Computed values

Compound  Symmetry  System  Functional  ²⁷Al quadrupolar coupling constant [MHz]  Spin-up minus spin-down electron count in the atom's Voronoi cell [electrons]
wurtzite AlN  P63mc  Cr on Al's site, charge -2, spin 5/2, about C3v symmetry, nucleus: Al with 4 N at 1.87 to 1.90 Å, 5.3 Å from the atom with the most spin, mean of 6 alike  PBEsol on HSE06 geometries  2.11  0.003